First-principles data

wurtzite GaN, complex formed by phosphorus on the nitrogen site and cadmium on the gallium site (PN–CdGa), charge 0, spin 1/2, about Cs symmetry, nucleus: Ga with 3 N at 1.92 to 1.93 Å and 1 P at 2.23 Å, 2.23 Å from the atom with the most spin by DD-PBE0 on HSE06 geometries → nuclear quadrupole coupling constant (NQCC) of gallium-69 13.5 MHz, spin-up minus spin-down electron count in the atom's Voronoi cell 0.006 electrons